Calculated properties

Crystal	Space group	Case	Theory	Remark	Result
Al7BN8	Cm	Mn on B's site, an ordered alloy	HSE	this method missed its lab check	highest stable defect charge state 2 e; lowest thermodynamically stable charge state -1 e
gaseous Be(OH)2	-	name: dihydroxoberyllium	G0W0@ωB97X-D3(BJ)//ωB97X-D3(BJ)	not checked against measurements	electron binding energy of occupied level 2, numbered downward from the highest with degenerate levels taken together 13.0 eV; electron binding energy of occupied level 3, numbered downward from the highest with degenerate levels taken together 17.6 eV; electron binding energy of occupied level 4, numbered downward from the highest with degenerate levels taken together 30.9 eV
a 4-atom Bi cluster on bare InP(110)	-	lowest form found, unreacted with the surface	r²SCAN+rVV10	this method missed its lab check	energy released per atom when isolated adatoms aggregate into the cluster (positive if exothermic) 0.73 eV; energy cost of splitting off one atom as an isolated adatom 1.51 eV; mean adsorption energy per atom relative to free atoms (positive = exothermic) 2.59 eV; E_2 + E_2 − E_N (adsorbed clusters, N the total number of atoms) 1.89 eV
protolytic ligand exchange Al(CH3CH(CH3)O)(CH3)2 + CH3OH → Al(CH3O)(CH3)2 + CH3CH(CH3)OH in the gas phase	-	-	ωB97M-V//ωB97X-D3(BJ)	-	reaction enthalpy ΔH_r (298 K) 1.2 kJ/mol; Gibbs free energy of reaction at 100 °C and 1 bar -0.9 kJ/mol; Gibbs free energy of reaction at 200 °C and 1 bar -2.0 kJ/mol; Gibbs free energy of reaction at 300 °C and 1 bar -3.2 kJ/mol; Gibbs free energy of reaction at 400 °C and 1 bar -4.5 kJ/mol
the reaction HCO* → CO* + H* on Al-terminated NiAl(100)	-	-	harmonic transition-state theory on r²SCAN+rVV10//rev-vdW-DF2	the same calculation in rev-vdW-DF2 missed its lab check on barriers	log10 of the forward rate constant in s⁻¹ at 200 °C -4.9; log10 of the forward rate constant in s⁻¹ at 300 °C -1.7; log10 of the forward rate constant in s⁻¹ at 400 °C 0.6; lg(k_rev/s⁻¹) at 300 °C, site-normalised, unit coverages 1.4
bare hexagonal La2O3(0001)	-	ordered monolayer of the sulfonic acid C8H18O3S (R-SO3H → RSO3* + H*, R = octyl, H* on a surface anion)	BEEF-vdW on rev-vdW-DF2 geometries	this kind of calculation missed its lab check; at one density or more, includes a rearrangement of the surface	packing density with the lowest energy per molecule among 2.99, 3.74 and 4.99 2.99 molecules/nm²
amorphous InZnO_x (In/Zn = 2/1)	-	In atom (bonded to 5 O; to 6 O without the defect; 2.77 Å from the defect) at an O vacancy (charge +2; the missing O was bonded to 4 In and 1 Zn; nearest metals Zn at 2.3 Å, In at 2.4 Å, In at 2.4 Å, In at 2.5 Å and In at 2.8 Å)	r²SCAN	not checked against measurements; a learned potential made the glass; includes a lasting rearrangement of the glass; without the cell's charged background, about 0.2 eV higher per unit of positive charge; with the core hole its sign may differ	In 1s binding energy shift without final-state effects, relative to the In average in the defect-free film 0.03 eV; ΔE_B(In 1s, initial state) with respect to the same site in the defect-free cell 0.10 eV
AlH(CH3)2 adsorbate on gamma-TiAl(110) (Al termination) precovered with Br at 7.3 nm⁻²	-	1.37 nm² cell	rev-vdW-DF2	the layer has a lower arrangement that the search missed; may include a further rebuilding of the surface; a rough estimate, and no saddle	molecular penetration barrier of the covering layer, gas-phase reference 0.16 eV